DFT results

We ran vdW-DF3-opt2 on hexagonal Li5Pd (space group P-62m) and found that its density of states N(E) averaged over approximately E_F ± 0.2 eV is 0.340 states/eV per atom. We ran r2SCAN on cubic Ru2AlSi (space group Fm-3m) and found that its mean atomic volume is 12.6 A^3/atom. We ran HSE06 on tetragonal Ca2MgNP (space group P4/mmm) and found that its calculated band-gap energy is 0.33 eV. When cubic TaRuPt4 (space group F-43m) is calculated with HSE06, the lowest Γ-point phonon frequency excluding acoustic modes (imaginary reported as negative) is -60.37 cm-1. We ran PET-OMat-S (machine-learned potential) on trigonal Ba3SrTa2O9 (space group P-3m1) (biaxially strained by -1.2% in the (10-10) plane) (remark: without LO-TO splitting) and found that its top zone-centre optical mode is 816 cm-1. We ran r2SCAN on Mg4LaY (space group F-43m) (-4.5% biaxial strain in the (110) plane, other dimensions held) and found that its lowest Γ-point phonon frequency excluding acoustic modes (imaginary reported as negative) is 78.70 cm-1. We ran HSE06 on orthorhombic Ga5AlP4Sb2 (space group Pmm2) (remark: without LO-TO splitting) and found that its top zone-centre optical mode is 417 cm-1. When monoclinic NiAl3 (space group C2/m) (-1% [100] uniaxial strain) is calculated with r2SCAN, the mean atomic volume is 13.8 A^3/atom.